First-principles data

When the neutral nitrogen vacancy (next to 2 Si) in ZrSi4GeN8 in I-4 (28 atoms per supercell, pure elements as reference) is calculated with GGA-PBEsol (remark: doubtful: it includes the strain energy of another functional's geometry), the formation energy is 3.17 eV.
We ran r²SCAN on the neutral iridium self-interstitial in Ir (27 atoms per supercell, pure elements as reference) (remark: doubtful) and found that its formation energy is 11.33 eV.
When the neutral germanium vacancy in full-Heusler Pd2LiGe (32 atoms per supercell, pure elements as reference) is calculated with r²SCAN, the formation energy is 2.05 eV.
When the neutral germanium vacancy in stannite ZnCu2GeS4 (32 atoms per supercell, pure elements as reference) is calculated with BLYP+D3(BJ) (remark: doubtful: it includes the strain energy of another functional's geometry), the formation energy is 3.04 eV.
When the neutral zinc vacancy (site 4 of 4) in Zn4CdS5 in Cm (30 atoms per supercell, pure elements as reference) is calculated with GGA-PBEsol, the formation energy is 4.16 eV.
When a neutral carbon-on-boron antisite defect in LiB2C4 in Cmmm (28 atoms per supercell, pure elements as reference) is calculated with GGA-PBE, the formation energy is -1.43 eV.
We ran GGA-PBE on a neutral Si vacancy (site 3 of 3) in Sn2Ge3Si3 in P1 (32-atom cell, from the pure elements) and found that its formation energy is 1.77 eV.
We ran GGA-PBEsol on neutral interstitial lithium in AlInAsP in Pmm2 (32 atoms per supercell, pure elements as reference) and found that its formation energy is 0.21 eV.
When a neutral selenium-on-tellurium antisite defect (site 2 of 2) in Hf2SSeTe2 in Cm (36 atoms per supercell, pure elements as reference) is calculated with PBE+D3(BJ), the formation energy is -0.76 eV.
We ran PET-OMat-S (machine-learned potential) on a neutral Al vacancy in Li2GaAlTe4 in I-4 (32-atom cell, from the pure elements) and found that its formation energy is 2.88 eV.
When neutral interstitial hydrogen in TiZr2HfO8 in Pm (24 atoms per supercell, pure elements as reference) is calculated with GGA-PBEsol (remark: doubtful: it includes the strain energy of another functional's geometry), the formation energy is 2.41 eV.
We ran PET-OMAD-S (machine-learned potential) on a neutral arsenic-on-boron antisite defect in GaBAs2 in R3m (28 atoms per supercell, pure elements as reference) and found that its formation energy is 0.72 eV.